Compound & Case & Functional & Remark & ΔE_seg,FS from substitutional bulk Al, solute in as-cleaved position, negative if bound [eV] \\
\hline
Zr-doped Al Σ5 (310)[001] symmetric tilt grain boundary (fcc) & one segregated atom for every 1.01 nm² of boundary & r2SCAN meta-GGA & not checked against measurements; may depend on the cell's size & 0.56 \\